Calculated properties

Compound, Symmetry, System, Functional, Remark, Seebeck coefficient at 300 K and a carrier concentration of 1e+18 cm⁻³ [uV/K], Seebeck coefficient at 300 K and a carrier concentration of 1e+19 cm⁻³ [uV/K], Seebeck coefficient at 300 K and a carrier concentration of 1e+20 cm⁻³ [uV/K], Seebeck coefficient at 300 K and a carrier concentration of 1e+21 cm⁻³ [uV/K]
tetragonal CsAl(NH2)4, No. 85, hole carriers, HSE06 + SOC, "The holes are so heavy that they may hop rather than move in bands, which the calculation assumes", 776, 578, 379, 181
monoclinic Na5Zr2F13, No. 12, hole carriers, HSE06 + SOC, "The holes are so heavy that they may hop rather than move in bands, which the calculation assumes", 784, 586, 387, 186